Simulation summary

When the (110) TiRu2Al surface (P4/mmm) (thickness t = 4.3 Å) is calculated with DFT (PBE), the work function is 4.62 eV. We ran DFT-LDA on the (001) Ni2Cu2Al3 surface (C2/m) (thickness t = 17.6 Å) and found that its work function is 4.70 eV. We ran DFT (PBE) on an ultrathin sheet of Ti2Sn2TeS3Se4 (remark: doubtful) and found that its work function is 5.70 eV. When an ultrathin sheet of MoSeTe (Pmn21) (4-layer stack) is calculated with rVV10 (remark: doubtful), the work function is 4.99 eV. When a (111)-cut slab of Mo (thickness ≈ 10 Å, Ag substituted for the outermost Mo) is calculated with DFT (PBE), the work function is 4.12 eV. We ran DFT (PBEsol) on a (001)-cut slab of TaSi2 (thickness ≈ 8 Å, Al substituted for the outermost Si) and found that its work function is 3.18 eV. When a (001)-cut slab of AlAs (thickness ≈ 8 Å, Ga substituted for the outermost Al) is calculated with DFT (PBE), the work function is 4.72 eV. When the (11-20) NbS surface (P-6m2) (thickness t = 6.5 Å) is calculated with DFT (PBEsol), the work function is 4.00 eV. We ran r2SCAN meta-GGA on the (001) ordered W0.5Mo0.5Si2 surface (I41/amd) (thickness t = 11.7 Å) and found that its work function is 4.59 eV. We ran HSEsol on the (001) OsSbSe surface (P21/c) (thickness t = 8.8 Å) and found that its work function is 4.93 eV. When the (010) Pb6SeS5 surface (C2/m) (thickness t = 6.4 Å) is calculated with DFT (PBE), the work function is 4.27 eV. We ran DFT (PBE) on the (001) rock-salt LaSe surface (thickness t = 9.2 Å) and found that its work function is 2.32 eV. We ran DFT (PBEsol) on the (001) Ti2NbN3 surface (I4/mmm) (thickness t = 19.4 Å) and found that its work function is 3.18 eV. When the (010) surface of WMo (Cmmm) (9.0 Å film) is calculated with DFT (PBE), the work function is 4.74 eV. We ran DFT (PBEsol) on the (010) orthorhombic PtSi surface (Pnma) (thickness t = 3.6 Å) and found that its work function is 5.02 eV. In the lab, PtSi (Pnma) shows a work function of 5.4 eV (approximate mid-value of reported values). We ran DFT (PBEsol) on the (100) Ag2Ti2SiGe surface (Pmn21) (thickness t = 5.7 Å) and found that its work function is 4.34 eV. When an ultrathin sheet of TaSnSe4 (P2/m) (1 layer thick) is calculated with optB86b-vdW, the work function is 5.44 eV. We ran DFT (PBEsol) on a (111)-cut slab of CoSi2 (thickness ≈ 12 Å, Ta substituted for the outermost Si) and found that its work function is 3.76 eV. We ran PBE+D3 on the (110) SrZn2Ag surface (P4/mmm) (thickness t = 9.7 Å) and found that its work function is 2.97 eV. We ran DFT-LDA on the (10-10) Pd6Ge2Si surface (P-62m) (thickness t = 17.4 Å) and found that its work function is 4.99 eV. When the (10-10) TaMoN2 surface (P-3m1) (thickness t = 9.9 Å) is calculated with DFT-LDA, the work function is 4.56 eV. We ran DFT (PBE) on the (110) CoAgCu2 surface (P4/mmm) (thickness t = 5.7 Å) and found that its work function is 4.43 eV. When the (100) NbW2Mo3 surface (C2/m) (thickness t = 14.2 Å) is calculated with r2SCAN meta-GGA, the work function is 4.08 eV. When the (11-20) surface of L11 NiCu (R-3m) (7.4 Å film) is calculated with DFT (PBEsol), the work function is 4.54 eV. When the (110) CoNiSi4 surface (I41/amd) (thickness t = 7.6 Å) is calculated with r2SCAN meta-GGA, the work function is 5.08 eV. When the (100) RuNiGe2 surface (P21) (thickness t = 14.3 Å) is calculated with DFT-LDA, the work function is 4.61 eV. We ran DFT (PBE) on the (001) tetragonal WSi2 surface (I4/mmm) (thickness t = 11.7 Å) and found that its work function is 4.51 eV. In experiments on WSi2 (I4/mmm), the work function is 4.62 eV. When the (110) surface of NbC (F-43m) (5.1 Å film) is calculated with DFT (PBEsol), the work function is 3.96 eV. As measured, NbC (Fm-3m) has a work function of 3.8 eV. When the (11-20) Ba2N surface (R-3m) (thickness t = 7.8 Å) is calculated with r2SCAN meta-GGA, the work function is 1.87 eV. When the (110) surface of L10 NiZn (P4/mmm) (3.8 Å film) is calculated with DFT (PBE), the work function is 4.40 eV. When the (11-20) surface of LiYGa4 (P-6m2) (8.7 Å film) is calculated with DFT (PBEsol), the work function is 4.26 eV. We ran DFT-LDA on the (010) surface of Ag2Ni3Sn2 (Cm) (4.0 Å film) and found that its work function is 4.70 eV.